DFT results

wurtzite GaP (P63mc) by AMSET without the carriers' screening of phonons (r2SCAN's bands fitted to HSE06's, with spin-orbit coupling) → relative contribution of polar optical phonons to hole scattering in the pure crystal at 600 K 93 %, thermoelectric power factor (PF) anisotropy ratio, best/worst axis, with hole doping optimized for the best axis (AMSET, T = 600 K) 1.0, peak thermoelectric power factor (PF) for holes along the most favorable axis calculated with AMSET at 600 K 30.1 μW/(cm K²), p-type conductivity at p = 10¹⁹ cm⁻³ and 600 K (AMSET) 73 S/cm, hole mobility at p = 10¹⁹ cm⁻³ and 600 K (AMSET) 45 cm²/(V s)
rock-salt RbI (Fm-3m) by r²SCAN → ε_∞ (r2SCAN) 2.70 [expt.: electronic permittivity 2.6 (table mostly at 300 K)]
Mg2HgZn2Se5 (C2), temperature: 900, bands: hse06, carriers: electrons, doping: 19 by AMSET without the carriers' screening of phonons (r2SCAN's bands fitted to HSE06's, with spin-orbit coupling) → n-type Seebeck coefficient S (10¹⁹ cm⁻³, 900 K, AMSET) -223 μV K⁻¹, AMSET-calculated power factor (PF) at 900 K, maximised over electron concentration 3.7 μW/(cm K²), peak n-type thermoelectric power factor S²σ at 900 K along the most favorable axis, from AMSET 3.8 μW/(cm K²), ratio of the maximum n-type power factor along the best axis to the worst-axis power factor at the same carrier concentration (AMSET, 900 K) 1.0, peak dimensionless figure of merit for electron carriers at 900 K with an assumed phonon thermal conductivity κ_ph 0.27
Fe13Ge3 (No. 221) by r²SCAN → ΔH_f -0.03 eV per atom
Sc3GaN2 (No. 194), (10-10) surface plane by r²SCAN → specific surface energy 1.39 J/m2
MgHg4Te5 (No. 82), (210) surface plane by r2SCAN+rVV10 → specific surface energy 0.30 J/m2
SrCaZn3 (No. 63) by r2SCAN with the coupling to phonons → γ (r2SCAN, with SOC correction if any) 13.27 mJ/(mol K²)
HfZr2Se6 (No. 164) by rev-vdW-DF2 → density 6.15 g cm⁻³, decomposition energy (negative if stable) -1 meV per atom